Calculated properties

According to r²SCAN+rVV10 on rev-vdW-DF2 geometries, an ordered monolayer of the silanetriol C18H40O3Si (O-H* + R-Si(OH)3 → O-Si(OH)2R* + H2O, R = octadecyl) on Si(111), with one OH on each top Si atom (remark: not checked against measurements; the silanes aren't cross-linked; a small difference, which magnifies errors) has an incremental reaction energy per added molecule (3.13 → 3.91 nm⁻², negative if exothermic) of -1.5 eV.